First-principles data

Within r²SCAN+rVV10, a (001)-oriented surface of NaFeGe₂O₆ pyroxene (film thickness 10.5 Å) (remark: not the ground state) is found to have an IP of 6.68 eV. A (100)-oriented surface of Tl₂CdGeS₄ [I4̄2m] (film thickness 7.7 Å) was studied in GGA-PBEsol, where its IP equals 6.03 eV. A (112̄0)-oriented surface of CdZn₂STe₂ [P3m1] (film thickness 8.5 Å) was studied in r²SCAN, where its IP equals 5.69 eV. Within r²SCAN, a (010)-oriented surface of RbNbS₃ [Cmc2₁] (film thickness 12.1 Å) is found to have an IP of 4.72 eV. Within HSE, a (100)-oriented surface of AgZn₂AlSe₄ [I4̄2m] (film thickness 5.8 Å) is found to have an IP of 6.27 eV. The (11-20) surface of PbSnSSe [R3m] (8.4 Å film) was studied in MS1 (remark: doubtful: the cells may differ in a second way, such as a distortion that only some of them made, so their differences needn't come from the stated change), where its IP equals 4.41 eV. Within optB88-vdW, a sheet of CaSn₂S₅ [Pmmn] (1 monolayer) is found to have an IP of 6.54 eV. Within GGA-PBEsol, a (112̄0)-oriented surface of Ba₂NH [P3̄m1] (film thickness 5.8 Å) is found to have an IP of 2.04 eV. Within HSE12s, the (11-20) surface of BaSrNCl [R3m] (7.9 Å film) is found to have an IP of 2.68 eV. A sheet of Zr₂TiSn₂Se₁₀ [C2/m] (1 monolayer) was studied in HSE06+D3, where its IP equals 6.21 eV. A (001)-oriented surface of anticotunnite Li₂O (film thickness 11.7 Å) was studied in WC, where its IP equals 3.86 eV. Within r²SCAN+rVV10, a (110)-oriented surface of CsPdCl₃ [Ibam] (film thickness 8.3 Å) is found to have an IP of 5.75 eV.